[HSE06] 3C-carborundum (F-43m), B–B defect pair (B_Si–B_Si), 3C polytype, charge -1, spin 1/2, about Cs symmetry, nucleus: C with 1 B at 1.65 Å and 3 Si at 1.90 to 1.91 Å, 3.14 Å from the atom with the most spin, mean of 2 alike: isotropic ¹³C hyperfine coupling a = 9.13 MHz, axial ¹³C hyperfine coupling b (A∥ = a + 2b) = 3.10 MHz, net spin on the atom (in its Voronoi cell) = 0.027 electrons, net s spin on the atom (in its PAW sphere) = 0.002 electrons, net p spin on the atom (in its PAW sphere) = 0.015 electrons
[r2SCAN on HSE06 geometries] diamond (carbon), B–N defect pair (B_C–N_C), charge -1, spin 1/2, about Cs symmetry, nucleus: C with 3 C at 1.48 Å, with the most spin (remark: in a test radical the isotropic part was over 25% off the all-electron value): isotropic ¹³C hyperfine coupling a = 228 MHz, axial ¹³C hyperfine coupling b (A∥ = a + 2b) = 63.3 MHz